Computed values

crystal & symmetry & method & static dielectric constant \\
\hline
triclinic NaCa$_4$B$_3$O$_9$ & P1, No. 1 & DFT-r2SCAN & 9.5 \\